Computed values

compound	space group	method	harmonic average of the effective mass of holes over crystal directions [mₑ]
ordered Rb0.5Na0.5Br	R-3m	DFT (r2SCAN)	1.404